Calculated properties

## elementary step AlH2F* + * → AlH2* + F* on Al3Ta(110) with Al termination
harmonic transition-state theory on r2SCAN+rVV10//rev-vdW-DF2 results
remark: the same calculation in rev-vdW-DF2 missed its lab check on barriers
log10(k_1/s⁻¹), forward step, T = 200 °C: 5.6
log10(k_1/s⁻¹), forward step, T = 300 °C: 6.9
log10(k_1/s⁻¹), forward step, T = 400 °C: 7.9
log10 of the reverse reaction rate per site in s⁻¹ at unit coverages and 300 °C: 12.7
log10 of the probability of reaction per surface impingement from the gas at 300 °C: 0.0

## reaction chd* → cyclo[CH2CHCHCHCHCH]* + H* on Si-terminated hexagonal MoSi2(10-11), chd: 1,3-cyclohexadiene
harmonic transition-state theory on r2SCAN+rVV10//rev-vdW-DF2 results
remark: the same calculation in rev-vdW-DF2 missed its lab check on barriers
log10(k_1/s⁻¹), forward step, T = 200 °C: 1.7
log10(k_1/s⁻¹), forward step, T = 300 °C: 3.7
log10(k_1/s⁻¹), forward step, T = 400 °C: 5.1
log10 of the reverse reaction rate per site in s⁻¹ at unit coverages and 300 °C: 5.3
log10 of the probability of reaction per surface impingement from the gas at 300 °C: -0.3

## decomposition of adsorbed MoO2(CH3)F to adsorbed MoO2F and adsorbed CH3 on the Mo(110) surface
harmonic transition-state theory on RPBE//rev-vdW-DF2 results
log10(k_1/s⁻¹), forward step, T = 200 °C: 11.0
log10(k_1/s⁻¹), forward step, T = 300 °C: 11.4
log10(k_1/s⁻¹), forward step, T = 400 °C: 11.7
log10 of the reverse reaction rate per site in s⁻¹ at unit coverages and 300 °C: 5.1

## cyclo[CH2CH2CH2CH2CH2CH2](a) → cyclo[CH2CH2CH2CH2CH2CH](a) + H(a) step on a Mo5Si3(110) slab with Si termination
harmonic transition-state theory on optB88-vdW//rev-vdW-DF2 results
remark: the same calculation in rev-vdW-DF2 missed its lab check on barriers; no saddle was found on the path
log10(k_1/s⁻¹), forward step, T = 200 °C: 1.7
log10(k_1/s⁻¹), forward step, T = 300 °C: 3.6
log10(k_1/s⁻¹), forward step, T = 400 °C: 5.0
log10 of the reverse reaction rate per site in s⁻¹ at unit coverages and 300 °C: 3.0
log10 of the probability of reaction per surface impingement from the gas at 300 °C: -6.5

## dissociation of adsorbed CH3CH2CH2CH2 into adsorbed CH3CH2CH2CH and adsorbed H on the Si-terminated (021) surface of C49-TiSi2 (indexed with a < c < b)
harmonic transition-state theory on optB88-vdW//rev-vdW-DF2 results
remark: the same calculation in rev-vdW-DF2 missed its lab check on barriers
log10(k_1/s⁻¹), forward step, T = 200 °C: 4.4
log10(k_1/s⁻¹), forward step, T = 300 °C: 6.0
log10(k_1/s⁻¹), forward step, T = 400 °C: 7.1
log10 of the reverse reaction rate per site in s⁻¹ at unit coverages and 300 °C: 8.8

## the reaction CH3CH(CH3)NC(CH3)O* → CH3CH(CH2)NC(CH3)O* + H* on Co(0001)
harmonic transition-state theory on rev-vdW-DF2 results
remark: this method missed its lab check on barriers
log10(k_1/s⁻¹), forward step, T = 200 °C: 5.9
log10(k_1/s⁻¹), forward step, T = 300 °C: 7.0
log10(k_1/s⁻¹), forward step, T = 400 °C: 7.9
log10 of the reverse reaction rate per site in s⁻¹ at unit coverages and 300 °C: 6.4

## reaction NCHO* + O* → NCO* + OH* on the Cu(111) surface
harmonic transition-state theory on r2SCAN+rVV10//rev-vdW-DF2 results
remark: the same calculation in rev-vdW-DF2 missed its lab check on barriers
log10 of the forward rate constant in s⁻¹ at 200 °C, per site at unit coverages: 0.2
log10 of the forward rate constant in s⁻¹ at 300 °C, per site at unit coverages: 2.5
log10 of the forward rate constant in s⁻¹ at 400 °C, per site at unit coverages: 4.2
log10 of the reverse reaction rate per site in s⁻¹ at unit coverages and 300 °C: -7.8

## reaction Al(CH3CH(CH2)CH3)2(hfac)* → Al(CH3CH(CH2)CH3)2* + hfac* on Al-terminated θ-CuAl2(001), hfac: hexafluoroacetylacetonate
harmonic transition-state theory on rev-vdW-DF2 results
remark: this method missed its lab check on barriers; DFT didn't follow the whole path
log10(k_1/s⁻¹), forward step, T = 200 °C: 5.2
log10(k_1/s⁻¹), forward step, T = 300 °C: 6.8
log10(k_1/s⁻¹), forward step, T = 400 °C: 7.9
log10 of the probability of reaction per surface impingement from the gas at 300 °C: 0.0

## Ti(NH2)Br3* dissociation to Ti(NH)Br3* + H* on the TiN(100) surface exposing both N and Ti
harmonic transition-state theory on rev-vdW-DF2 results
remark: this method missed its lab check on barriers
log10(k_1/s⁻¹), forward step, T = 200 °C: 0.2
log10(k_1/s⁻¹), forward step, T = 300 °C: 2.4
log10(k_1/s⁻¹), forward step, T = 400 °C: 4.0
log10 of the reverse reaction rate per site in s⁻¹ at unit coverages and 300 °C: 7.8

## elementary step SiH2Cl2* + * → SiHCl2* + H* on NbSi2(10-12) with Si termination
harmonic transition-state theory on r2SCAN+rVV10//rev-vdW-DF2 results
remark: the same calculation in rev-vdW-DF2 missed its lab check on barriers
log10(k_1/s⁻¹), forward step, T = 200 °C: 13.0
log10(k_1/s⁻¹), forward step, T = 300 °C: 13.1
log10(k_1/s⁻¹), forward step, T = 400 °C: 13.1
log10 of the reverse reaction rate per site in s⁻¹ at unit coverages and 300 °C: 8.4
log10 of the probability of reaction per surface impingement from the gas at 300 °C: 0.0

## elementary step SiCl2I* + * → SiCl2* + I* on TaSi2(10-12) with Si termination
harmonic transition-state theory on r2SCAN+rVV10//rev-vdW-DF2 results
remark: the same calculation in rev-vdW-DF2 missed its lab check on barriers
log10(k_1/s⁻¹), forward step, T = 200 °C: 11.8
log10(k_1/s⁻¹), forward step, T = 300 °C: 11.9
log10(k_1/s⁻¹), forward step, T = 400 °C: 12.0

## CoSi2(110), Co/Si-terminated: CO* → C* + O*
harmonic transition-state theory on RPBE//rev-vdW-DF2 results
remark: a much lower path may exist
log10(k_1/s⁻¹), forward step, T = 200 °C: -13.0
log10(k_1/s⁻¹), forward step, T = 300 °C: -8.7
log10(k_1/s⁻¹), forward step, T = 400 °C: -5.6
log10 of the reverse reaction rate per site in s⁻¹ at unit coverages and 300 °C: -6.1
log10 of the probability of reaction per surface impingement from the gas at 300 °C: -12.8